A bismuth substitutional on selenium (site 1 of 2) in Cu3PS2Se2 (#31) (site fraction 1/8) was studied in PBEsol+D3(BJ) (remark: doubtful: the moment doesn't fit the electron count, so bands are partly filled on this k-mesh), where its total magnetic moment per cell equals 0.776 μB and its maximum site-projected spin moment equals 0.267 μB. Within PBEsol, a neutral Ga vacancy in In3Ga3WO12 (R3) (38-atom cell) is found to have a total magnetic moment per cell of 3 μB and a maximum site-projected spin moment of 0.671 μB. A neutral Na interstitial in NaSrLaBr6 (P3) (27-atom cell) was studied in PBEsol (remark: doubtful: the moment doesn't fit the electron count, so bands are partly filled on this k-mesh), where its total magnetic moment per cell equals 0.781 μB and its maximum site-projected spin moment equals 0.187 μB. Neutral antisite magnesium on the indium sublattice in MgInCl3 (#221) (supercell of 40 atoms) was studied in r²SCAN+rVV10 (remark: doubtful: the cell's symmetry or starting geometry may have kept it from a lower structure), where its total magnetic moment per cell equals 1 μB and its maximum site-projected spin moment equals 0.691 μB. Within MGGAC, a mercury substitutional on sodium in NaAg3HfS4 (#215) (site fraction 1/4) is found to have a total magnetic moment per cell of 0.997 μB and a maximum site-projected spin moment of 0.388 μB. Si substituting for B in LiCa4B3N6 (Im-3m) (1 in 6) was studied in AM05, where its total magnetic moment per cell equals 0.999 μB and its maximum site-projected spin moment equals 0.341 μB. Neutral antisite zirconium on the iron sublattice in CaZrFe4Si4 (#123) (supercell of 40 atoms) was studied in PBEsol (remark: doubtful), where its total magnetic moment per cell equals 0.075 μB. Within PBEsol, a phosphorus substitutional on oxygen (3-fold site) in Mg2BiAsO6 (#63) (with 4.17% phosphorus) is found to have a total magnetic moment per cell of 1 μB and a maximum site-projected spin moment of 0.343 μB. Within r²SCAN, a neutral nickel vacancy (site 3 of 4) in Ni9InSn2 (#123) (supercell of 48 atoms) (remark: doubtful: two programs disagree under PBEsol) is found to have a total magnetic moment per cell of 5.121 μB. Within SOGGA11, an indium substitutional on cadmium in TlCdZrF7 (#63) (site fraction 1/4) is found to have a total magnetic moment per cell of 1 μB and a maximum site-projected spin moment of 0.598 μB. Within mBJ, Zn substituting for Nb in wolframite-type ScNbO4 (P2/c) (1 in 4) is found to have a total magnetic moment per cell of 3 μB and a maximum site-projected spin moment of 0.803 μB. Fe substituting for Si (site 1 of 2) in B3Si (Imma) (1 in 8) was studied in B1WC, where its total magnetic moment per cell equals 2 μB and its maximum site-projected spin moment equals 2.611 μB. Within HSE06, neutral antisite tin on the selenium sublattice (site 1 of 2) in Sn5GeSe6 (#12) (supercell of 36 atoms) (remark: doubtful) is found to have a total magnetic moment per cell of 0.000 μB. Within LDA+U, Rh substituting for In in zinc-blende InSb (F-43m) (1 in 16) (remark: doubtful) is found to have a total magnetic moment per cell of 1.136 μB and a maximum site-projected spin moment of 0.313 μB. A neutral Ga-on-Te antisite (site 6 of 6) in a sheet of InGa2Te3 (36-atom cell) was studied in r²SCAN (remark: doubtful), where its total magnetic moment per cell equals 1 μB. Within r²SCAN, Nb substituting for Ge in kesterite Cu2ZnGeS4 (I-4) (1 in 4) is found to have a total magnetic moment per cell of 1 μB and a maximum site-projected spin moment of 0.734 μB. Within DD-r²SCANH, Hg substituting for Ga (site 2 of 3) in In5Ga3Se5S3 (P3m1) (11.1% Hg) (remark: doubtful) is found to have a total magnetic moment per cell of 1 μB. A neutral fluorine vacancy (next to 1 Al) in weberite (Na2MgAlF7) (supercell of 44 atoms) was studied in PBEsol, where its total magnetic moment per cell equals 1 μB and its maximum site-projected spin moment equals 0.044 μB. Co substituting for Zn in zinc-blende ZnS (F-43m) (25% Co) was studied in r²SCAN, where its total magnetic moment per cell equals 3 μB and its maximum site-projected spin moment equals 2.430 μB. A neutral V-on-Y antisite in scheelite-type YVO4 (I41/a) (24-atom cell) was studied in OFR2, where its total magnetic moment per cell equals 2 μB and its maximum site-projected spin moment equals 1.785 μB. Within SCAN+rVV10, a magnesium substitutional on silicon in CuSiO3 (#51) (site fraction 1/8) (remark: not the ground state) is found to have a total magnetic moment per cell of 6 μB and a maximum site-projected spin moment of 0.703 μB. Neutral antisite carbon on the nitrogen sublattice in C3N (#65) (supercell of 32 atoms) was studied in r²SCAN+D3(BJ) (remark: doubtful: the moment doesn't fit the electron count, so bands are partly filled on this k-mesh), where its total magnetic moment per cell equals 0.555 μB and its maximum site-projected spin moment equals 0.105 μB. Within r²SCAN, Au substituting for Ge in rutile GeO2 (P42/mnm) (1 in 8) (remark: doubtful) is found to have a total magnetic moment per cell of 0.500 μB and a maximum site-projected spin moment of 0.219 μB. A cadmium substitutional on manganese (site 1 of 2) in Mn4CrSe8 (#166) (site fraction 1/8) was studied in HISS, where its total magnetic moment per cell equals 31 μB and its maximum site-projected spin moment equals 4.550 μB. Within AM05, a silver substitutional on calcium in Ca4Al6O13 (#217) (site fraction 1/8) is found to have a total magnetic moment per cell of 1 μB and a maximum site-projected spin moment of 0.359 μB. A tungsten substitutional on gallium in zinc blende GaN (#216) (site fraction 1/16) was studied in GAM (remark: doubtful: the moment doesn't fit the electron count, so bands are partly filled on this k-mesh), where its total magnetic moment per cell equals 2.344 μB and its maximum site-projected spin moment equals 1.479 μB. Au substituting for Mg in MgHgZn4Te6 (P3m1) (1 in 4) was studied in LDA (remark: doubtful), where its total magnetic moment per cell equals 0.005 μB and its maximum site-projected spin moment equals 0.000 μB. A vanadium substitutional on chromium (site 1 of 3) in TlCr5Se8 (#2) (site fraction 1/10) was studied in r²SCAN, where its total magnetic moment per cell equals 29 μB and its maximum site-projected spin moment equals 3.079 μB. Within r²SCAN+D3(BJ)-ATM, an antimony substitutional on magnesium in wurtzite-derived Mg2PN3 (with 25% antimony) is found to have a total magnetic moment per cell of 1 μB and a maximum site-projected spin moment of 0.176 μB. Within PBEsol, C substituting for O (site 4 of 5) in CaGe2O5 (P-1) (5% C) is found to have a total magnetic moment per cell of 2 μB. A bismuth substitutional on silicon (site 2 of 2) in coesite (SiO2) (site fraction 1/8) was studied in vdW-DF2, where its total magnetic moment per cell equals 1 μB and its maximum site-projected spin moment equals 0.216 μB. A strontium substitutional on lanthanum in NaLa2FeO6 (#148) (site fraction 1/6) was studied in PBEsol, where its total magnetic moment per cell equals 10 μB and its maximum site-projected spin moment equals 2.252 μB.